{"compound": "LiS8", "space_group": "Cm, no. 8", "system": "at 1.5 GPa", "method": "v2-sregTM", "DOS within ~0.2 eV of EF [states/eV per atom]": 0.204}
{"compound": "MgCd3Zn2Se6", "space_group": "Cm, no. 8", "method": "GGA-PBEsol", "volume per atom [Å³ per atom]": 25.9}
{"compound": "C6Cl4O2", "space_group": "P2_1/c, no. 14", "system": "at 1.5 GPa", "method": "HSE06+D3(BJ)", "lowest zone-center optical phonon frequency (negative if imaginary) [cm^-1]": 24.47}
{"compound": "HgInGa4Se8", "space_group": "P-42m, no. 111", "method": "GGA-PBEsol", "density ρ [g/cc]": 5.626, "average distance from each atom to its closest neighbor [angstrom]": 2.494, "a-axis lattice constant [angstrom]": 5.597, "average Hg-site bond length (4 nearest neighbors) [angstrom]": 2.657}